CuAl3 (P4/mmm), neutral Cu vacancy, 32-atom cell
functional: PBE
remark: doubtful
density of states within about 0.4 eV of the Fermi level: 0.366 states/eV per atom

CaN₂ (calcium diazenide) (I4/mmm), B_N center, 1 in 16
functional: LDA
density of states within about 0.4 eV of the Fermi level: 0.450 states/eV per atom

ordered Si₀.₅Sn₀.₁₂₅Ge₀.₃₇₅ (Pm3̄m)
functional: PBE
density of states within about 0.4 eV of the Fermi level: 0.582 states/eV per atom

Si₄GeC₃ (P4̄3m), neutral V_Ge center, 64-atom cell
functional: r2SCAN+D3(BJ)
remark: doubtful: the average over energy may be far from the value at the Fermi level itself, and can even change the other way
density of states within about 0.4 eV of the Fermi level: 0.043 states/eV per atom

YAuSn (P63mc), Cd substituting for Au, 25% Cd
functional: SCAN
density of states within about 0.4 eV of the Fermi level: 0.300 states/eV per atom

W3MoGeSi7 (Pmm2)
functional: PBEsol
density of states within about 0.4 eV of the Fermi level: 0.148 states/eV per atom

AuAg₂ (Cm)
functional: LDA
density of states within about 0.4 eV of the Fermi level: 0.252 states/eV per atom

ordered Zr₀.₅Ti₀.₅C (R3̄m), neutral Ti_Zr center, 28-atom cell
functional: revPBE
density of states within about 0.4 eV of the Fermi level: 0.165 states/eV per atom

ordered PtNiGe₀.₅Si₁.₅ (Pm)
functional: PW91
density of states within about 0.4 eV of the Fermi level: 0.259 states/eV per atom

ordered Mo₀.₅W₀.₅N (P6̄m2), neutral V_N center (next to 6 Mo), 32-atom cell
functional: PBEsol
density of states within about 0.4 eV of the Fermi level: 0.469 states/eV per atom

CuAl₂S₄, nanosheet
functional: PBEsol
density of states within about 0.4 eV of the Fermi level: 0.381 states/eV per atom

TaWMoAs₃ (Pm)
functional: LDA
density of states within about 0.4 eV of the Fermi level: 0.464 states/eV per atom

Hf3TiC2N2 (P4mm), S substituting for N (next to 2 Hf and 4 Ti), 1 in 8
functional: PBE
density of states within about 0.4 eV of the Fermi level: 0.217 states/eV per atom

RuCoNiPdSi₈ (R3m)
functional: PBE
density of states within about 0.4 eV of the Fermi level: 0.294 states/eV per atom

nickeline (nickel arsenide)
functional: PBEsol
density of states within about 0.4 eV of the Fermi level: 0.596 states/eV per atom

CoIrNi₂Si₈ (R3̄m)
functional: PBEsol
density of states within about 0.4 eV of the Fermi level: 0.210 states/eV per atom
shear modulus (Hill average): 64.66 GPa
Young's modulus (Hill average): 172.6 GPa
elastic constant C11: 268.4 GPa
elastic constant C12: 129.1 GPa
elastic constant C13: 117.3 GPa

TiSnS₄ (C2/m)
functional: r2SCAN
density of states within about 0.4 eV of the Fermi level: 0.138 states/eV per atom

Li (lithium) (P3̄m1), Ag_Li center, 1 in 72
functional: PBE
density of states within about 0.4 eV of the Fermi level: 0.463 states/eV per atom

NiPt₃Si₄ (Pm), As_Si center (next to 1 Ni, 5 Pt and 2 Si), 12.5% As
functional: r2SCAN
density of states within about 0.4 eV of the Fermi level: 0.296 states/eV per atom

Na3In (Fm-3m)
functional: PBE
density of states within about 0.4 eV of the Fermi level: 0.558 states/eV per atom
shear modulus (Hill average): 4.73 GPa
Young's modulus (Hill average): 12.77 GPa
energy of mixing from Na and In in the Im-3m structure: -64.73 meV/atom
Poisson's ratio (Hill average): 0.349

ScNi2 (Fd-3m), Ta substituting for Sc, 1 in 8
functional: r2SCAN
density of states within about 0.4 eV of the Fermi level: 0.802 states/eV per atom

zincblende gallium bismuthide
functional: AM05
density of states within about 0.4 eV of the Fermi level: 0.093 states/eV per atom

TaWSSe₃ (P3m1), neutral V_Se center (site 2 of 3), 24-atom cell
functional: r2SCAN+D3(BJ)
density of states within about 0.4 eV of the Fermi level: 0.396 states/eV per atom

ordered PdPtSi₀.₅Ge₁.₅ (Pm)
functional: LDA
density of states within about 0.4 eV of the Fermi level: 0.270 states/eV per atom
energy of mixing from PdPtGe2 and PdPtSi2 in the Pmc21 structure: 8.005 meV/atom

Co₃Pt₅GeSi₇ (Pm)
functional: PBEsol
density of states within about 0.4 eV of the Fermi level: 0.253 states/eV per atom

ordered Hf₀.₅Ti₀.₅IrSi₂ (Pm), Zn_Si center (site 4 of 4), under +2% of biaxial strain in the (001) plane (on the ordered crystal's own axes), 6.25% Zn
functional: r2SCAN
density of states within about 0.4 eV of the Fermi level: 0.448 states/eV per atom

C2As2Te (P-3m1), I substituting for Te, 1 in 7
functional: LDA
density of states within about 0.4 eV of the Fermi level: 0.247 states/eV per atom

YBa2Cu3O7 (Pmmm)
functional: rSCAN
remark: doubtful
density of states within about 0.4 eV of the Fermi level: 0.326 states/eV per atom

ordered Ga₁.₅Al₀.₅NAs (Cmm2)
functional: r2SCAN
remark: doubtful
density of states within about 0.4 eV of the Fermi level: 0.091 states/eV per atom

RuIrO₄ (Cmmm), under -1.5% of biaxial strain in the (100) plane ({110} on the underlying tetragonal axes)
functional: LDA
density of states within about 0.4 eV of the Fermi level: 0.498 states/eV per atom

Ti₅Ge₃ (P6₃/mcm), Mg_Ti center (8-fold site), 1 in 20
functional: WC
density of states within about 0.4 eV of the Fermi level: 0.744 states/eV per atom

TiHfCN (R3m), Zr substituting for Hf, 1 in 7
functional: TPSS
density of states within about 0.4 eV of the Fermi level: 0.295 states/eV per atom